{"formula": "1T-silicon ditelluride", "case": "Sb atom occupying a Te lattice site (Sb_Te), 1 out of 36", "xc": "PBEsol+D3(BJ)", "remark": "doubtful: it includes the strain energy of another functional's geometry", "ΔE_sub [eV]": 0.53}
{"formula": "TaIrCu4", "sg": "F-43m", "case": "Li atom occupying a Cu lattice site (Li_Cu), 1 out of 16", "xc": "DFT (r2SCAN)", "ΔE_sub [eV]": -0.13}
{"formula": "Fe3Co4NiB4", "sg": "Cmm2", "case": "Ag atom occupying a Fe lattice site (Ag_Fe) (next to 4 B, 8 Co, 1 Fe and 2 Ni), 1 out of 9", "xc": "hybrid DFT (HSE06)", "remark": "doubtful: it includes the strain energy of another functional's geometry", "ΔE_sub [eV]": 2.83}
{"formula": "YRhZn4", "sg": "F-43m", "case": "Hf atom occupying an Y lattice site (Hf_Y), 1 out of 4", "xc": "DFT (PBEsol)", "ΔE_sub [eV]": 1.00}